DFT results

Crystal  Symmetry  System  Method  Remark  Result
elementary step O3* → O2* + O* on Cl-covered Ru(0001) with 5.9 preadsorbed Cl atoms per nm²  -  cell cross-section 1.02 nm^2  RPBE//rev-vdW-DF2  no saddle, as the path falls straight to the products; the top lies below the separated reactants or products  peak energy of the proposed pathway relative to the adsorbed products at infinite separation 2.59 eV; apparent activation energy along the proposed path, relative to the reactant in the gas phase -1.88 eV
wurtzite GaN  P63mc  Li-on-Ga substitution adjacent to a Si-on-Ga substitution, charge -1, atom: Si with 4 N at 1.72 to 1.80 Å, part of the defect  HSE06 ΔSCF on r²SCAN geometries  such values missed their lab check; the frozen core may make Si's shifts 10 to 20% too large  Si 2p XPS chemical shift vs. Si on the Ga site (q = +1) -1.03 eV
the reaction Ni(tmeda)Cl* → Ni(tmeda)* + Cl* on Ni(111)  -  tmeda: tetramethylethylenediamine  harmonic transition-state theory on RPBE//rev-vdW-DF2  -  log10 kf(200 °C) in s⁻¹ 12.2; log10 kf(300 °C) in s⁻¹ 12.2; log10 kf(400 °C) in s⁻¹ 12.3; lg(k_rev/s⁻¹) at 300 °C, site-normalised, unit coverages 10.2
Si3N4 layer on the (111) surface of silicon  -  Si atom (bonded to 3 N at 1.72 to 1.80 Å; 3.5 Å from the defect's centre; 4.0 Å into the amorphous Si3N4 from the other interface) at an N vacancy (charge 0; spin moment 1 μB; 4.2 Å into the amorphous Si3N4 from the interface) in a stack  HSE06  one small model of the interface; atoms move off their sites  ground-state intrinsic atomic orbital charge q_IAO of Si 1.11 e
Ti3SiC2  P63/mmc  bound O–vacancy pair, with the vacancy on the Si site,, oxygen absorbed from gaseous O2 at a site bordered by 3 Ti, counting the cost of creating the vacancy by moving one Si to its elemental phase  RPBE on rescaled r²SCAN geometries  not checked against measurements  energy of solution ΔE_sol (ZPE not included) -1.42 eV; dissolution energy with r2SCAN zero-point correction -1.39 eV
bond scission in adsorbed SiH3I yielding SiH3* + I* on the Ni/Si termination of NiSi(010) (Miller indices for b < a < c)  -  -  optB88-vdW//rev-vdW-DF2  the same calculation in rev-vdW-DF2 missed its lab check; it probably has a faster way to split  activation energy (Ea) relative to the adsorbed reactant state 0.04 eV; transition-state energy referenced to the vapour-phase reactant -1.00 eV
an extra V atom in amorphous Ti35Al15N50  -  relaxed from the largest voids, mean over sites  RPBE on r²SCAN geometries  not checked against measurements; a learned potential made the glass  E_sol (ref. bulk V) 0.61 eV
reaction Ru(dmbd)(CO)3* → Ru(CH3C(CH)C(CH2)CH3)(CO)3* + H* on Al/Ru-terminated RuAl(110)  -  dmbd: 2,3-dimethylbutadiene  RPBE//rev-vdW-DF2  -  activation energy (Ea) relative to the adsorbed reactant state 0.31 eV; transition-state energy referenced to the vapour-phase reactant -0.11 eV